DFT results

[transition-state theory on optB88-vdW//r2SCAN+rVV10] amorphous SiO₂ with 4.1×10¹⁴ OH/cm², reaction O-H* + Ru(EtCp)2 → O-Ru(EtCp)* + EtCpH (Ru(EtCp)2 = bis(ethylcyclopentadienyl)ruthenium) at a full inhibitor layer of bis(dimethylamino)dimethylsilane (bound by SiMe2(NMe2)2 + H* → SiC4H12N* + C2H7N; 2.1 per nm²), less one molecule per cell,, 1.45 nm² cell, gas at 10 Pa (remark: not checked against measurements; one patch of a glass that a learned potential made; the reference layer relaxed to a lower form; the slab has a lower form; with estimated vibrations): Arrhenius activation energy of the reaction from the adsorbed state at 250 °C = 2.10 eV, decadic logarithm of the rate coefficient in s⁻¹ for reaction out of the adsorbed state at 250 °C = -9.2, log10 kr (reverse reaction, kr in s⁻¹) at 250 °C = 6.8, Arrhenius activation energy for desorption of the gaseous product at 250 °C = 1.52 eV, log10[k_des(product) (s⁻¹)] at 250 °C = 3.1, log10 of the reactive uptake coefficient at 250 °C = -19.7
[transition-state theory on r2SCAN+rVV10] amorphous Si₃N₄, surface groups: 4.3 NH₂/nm² + 4.3 NH/nm², reaction AsH3 → AsH2* + H* (with the H going to the surface's N, opening one of the surface's Si-N bonds), 1.16 nm² cell, gas at 10 Pa (remark: this method missed its lab check on sticking probabilities; its edge-sharing tetrahedra may be unusually reactive; one patch of a glass that a learned potential made; the slab has a lower form): Arrhenius activation energy of the reaction from the adsorbed state at 250 °C = 1.14 eV, log10 of the prefactor of the reaction from the adsorbed state in s⁻¹ at 250 °C = 12.2, decadic logarithm of the rate coefficient in s⁻¹ for reaction out of the adsorbed state at 250 °C = 1.2, log10 kr (reverse reaction, kr in s⁻¹) at 250 °C = 5.2, log10 of the gross forward rate per site in s⁻¹ at 250 °C, not corrected for the reverse reaction = -6.6
[transition-state theory on ωB97M-V//r2SCAN+rVV10] amorphous Al₂O₃ substrate (OH density 7.2/nm²) after the tetrakis(dimethylamino)molybdenum precursor chemisorbs on O-H* and loses one ligand as dimethylamine to leave O-Mo(NMe2)3*, reaction Mo(NMe2)3* + H2 → MoH(NMe2)2* + HNMe2, 1.11 nm² cell, gas at 10 Pa (remark: not checked against measurements; a spin crossing wasn't calculated; a structure isn't fully relaxed; its electronic state is in doubt; one patch of a glass that a learned potential made; the path was followed in a higher electronic state; the precursor's own reaction is doubtful; the slab has a lower form): Arrhenius activation energy of the reaction from the adsorbed state at 250 °C = 0.92 eV, decadic logarithm of the rate coefficient in s⁻¹ for reaction out of the adsorbed state at 250 °C = 2.7
[transition-state theory on HSE06-D3(BJ)//r2SCAN+rVV10] amorphous HfO2 with 6.7 OH per nm², reaction O-H* + BuCN → O-(BuCN·H)* (BuCN = pentanenitrile), 1.19 nm² cell, gas at 10 Pa (remark: r2SCAN+rVV10 missed its lab check on sticking probabilities; one patch of a glass that a learned potential made): Arrhenius activation energy of the reaction from the adsorbed state at 250 °C = 1.29 eV, decadic logarithm of the rate coefficient in s⁻¹ for reaction out of the adsorbed state at 250 °C = -1.8, log10 kr (reverse reaction, kr in s⁻¹) at 250 °C = -0.4, log10 of the gross forward rate per site in s⁻¹ at 250 °C, not corrected for the reverse reaction = -4.4